With r²SCAN+rVV10, we obtain for trigonal KAsF6 (P-3) a net moment of 0.00 μB/atom.

With r²SCAN, we obtain for tetragonal GaTlBr2F2 (P4/mmm) a net moment of 0.00 μB/atom.

With r²SCAN+rVV10, we obtain for orthorhombic CaTlI3 (Cmcm) a net moment of 0.00 μB/atom.

With r²SCAN, we obtain for hexagonal ZrLiGe (P-62m) a net moment of 0.00 μB/atom.

With r²SCAN, we obtain for hexagonal Ta2AlN3 (P6_3/mmc) a net moment of 0.00 μB/atom.

Calculations on orthorhombic CoReB (Pnma) with r²SCAN yield a net moment of 0.00 μB/atom.

With r²SCAN, we obtain for tetragonal SnFe6Ge (P4/mmm) a net moment of 1.97 μB/atom.

Calculations on tetragonal PdSrH2F (P4/mmm) with r²SCAN yield a net moment of 0.00 μB/atom.

With r²SCAN, we obtain for cubic Ir2ZrLu (Fm-3m) a net moment of 0.00 μB/atom.

With r²SCAN, we obtain for tetragonal Mo2B (I4/m) a net moment of 0.00 μB/atom.

Calculations on half-Heusler BiPdSc with r²SCAN+rVV10 yield a net moment of 0.00 μB/atom.

Calculations on tetragonal CsBrCl4 (I4/mcm) with r²SCAN+rVV10 yield a net moment of 0.00 μB/atom.

With r²SCAN, we obtain for LiThGeH (P-6m2) a net moment of 0.00 μB/atom.

Calculations on trigonal In3Li2 (P-3m1) with r²SCAN yield a net moment of 0.00 μB/atom.

With r²SCAN+D4, we obtain for α-AlCuCl4 a net moment of 0.00 μB/atom.

With r²SCAN, we obtain for hexagonal Zn3MgSr2 (P-6m2) a net moment of 0.00 μB/atom.